Simulation summary

bilayer of GaSe-type Ga2SeTe (Se-Ga-Ga-Te from the bottom) midway between AbbA BccB and AbbA CaaC stacking, stacking written from the bottom layer up, anion sites capitalized
functional: optB86b-vdW
remark: not checked against measurements; sensitive to the choice of valence shells
total energy minus that of the AbbA BccB stacking sequence: 20.88 meV per unit cell
vertical distance between the nearest atomic planes of adjacent layers: 3.435 angstrom

a bilayer of GaSe-type GaInTe2 (Te-Ga-In-Te from the bottom) on GaSe-type GaInTe2 (Te-In-Ga-Te from the bottom) with its upper layer shifted 1/6 of the cell's long diagonal from AbbA AbbA stacking, sites lettered from the bottom, anions in capitals, AbbA BccB is at 1/3
functional: r2SCAN+rVV10
remark: not checked against measurements
total energy minus that of the AbbA BccB stacking sequence: 60.58 meV per unit cell
vertical distance between the nearest atomic planes of adjacent layers: 3.979 angstrom
dipole potential step (upper vacuum relative to lower vacuum): -8.2 mV